Simulation summary

When an isolated system of one neutral sulfur atom and one neutral rubidium atom (sulfur projectile, rubidium target at rest, energies in the laboratory system, classical scattering by the repulsive branch of the lowest state identified) is calculated with scalar-relativistic r²SCAN (remark: not checked against measurements), the stopping cross section due to elastic nuclear collisions at 138 eV is 221 eV Å², the stopping cross section due to elastic nuclear collisions at 413 eV is 389 eV Å², the stopping cross section due to elastic nuclear collisions at 1375 eV is 614 eV Å² and the stopping cross section due to elastic nuclear collisions at 4125 eV is 873 eV Å².